We ran r²SCAN on Ni2Au3Zn2Ga in P4/nmm and found that its bulk modulus K is 152 GPa. When intermetallic La2Pa in I4/mmm is calculated with r2SCAN+rVV10, the bulk modulus K is 40 GPa.